Calculated properties

PET-OMat-S (machine-learned potential) gives Tl2Ga2SbBi3 [Pm] (-2.4% biaxial strain in the (001) plane) (remark: doubtful: it relaxed to a cell whose proportions differ from the given one's by over 8%) an energy relative to the unstrained cell of 2.922 meV/atom and a mean in-plane stress, positive in tension of -0.645 GPa.

PET-OMat-S (machine-learned potential) gives rock-salt HfC [Fm-3m] (-1% biaxial strain in the (001) plane) (remark: without LO-TO splitting) a highest zone-center phonon frequency of 401 cm-1.

DFT (LDA) gives Sn2GeSi [P-4m2] (remark: without LO-TO splitting) a highest zone-center phonon frequency of 349 cm-1.

DFT-PBEsol predicts that CoNi2B3 [Amm2] has a volume of 7.7 Å³/atom.